First-principles data

Ti2NbTaN4 (Cmmm); DFT-PBEsol (remark: without LO-TO splitting); highest phonon wavenumber at q = 0 (without LO–TO splitting): 631 cm^-1
AlInScN3 (No. 156), ε_[0001] = +3%, uniaxial; PET-OMat-S (machine-learned potential) (remark: without LO-TO splitting); highest phonon wavenumber at q = 0 (without LO–TO splitting): 626 cm^-1